DFT results

Crystal & Symmetry & Theory & Result \\
\hline
Mn2O2(SO4) & P-42m & PBE & V/N 14.8 Å^3/atom \\
Mg3PtO5 & C2/m & HSE06 & calculated band gap 3.93 eV \\
NaLiB₂F₈ & Ima2, no. 46 & r2SCAN0 & V/N 11.1 Å^3/atom \\
nickel sesquioxide (Ni₂O₃) & Fddd, no. 70 & r2SCAN+U & magnetic moment per atom 0.00 μB/atom \\
Mn₂Ca₃Tl₄S₇ & P3m1, no. 156 & r2SCAN & formation energy -1.34 eV atom⁻¹ \\
Cu2V2O7 & Fdd2 & r2SCAN+U & magnetic moment per atom 0.00 μB/atom \\
Zr₂EuLaN₄ & R-3m, no. 166 & r2SCAN & largest atomic magnetic moment 6.49 μ_B; magnetisation μ_0M 0.00 T; abs((N_↑ − N_↓)/(N_↑ + N_↓)) at E_F 0.0 %; lowest energy among non-FM spin configurations, referenced to FM -5 meV per magnetic atom \\
CuF₂·2H₂O & C2/m, no. 12 & r2SCAN+rVV10 & magnetic moment per atom 0.00 μB/atom \\
Co₉P₄ & Pm-3m, no. 221 & r2SCAN & largest atomic magnetic moment 1.35 μ_B; magnetisation μ_0M 0.25 T; abs((N_↑ − N_↓)/(N_↑ + N_↓)) at E_F 30 %; lowest energy among non-FM spin configurations, referenced to FM 64 meV per magnetic atom \\
GaAgTl₂F₆ & C2/m, no. 12 & r2SCAN & magnetic moment per atom 0.00 μB/atom \\
NpCsO₄ & Cmcm, no. 63 & PBE & mass per unit volume 5.85 g/cm3; energy above the convex hull of competing phases -84 meV/atom; atomisation energy per atom 5.52 eV atom⁻¹ \\
FeCaGeO₅ & C2/c, no. 15 & r2SCAN & mass per unit volume 4.44 g/cm3; energy above the convex hull of competing phases 42 meV/atom; atomisation energy per atom 5.20 eV atom⁻¹ \\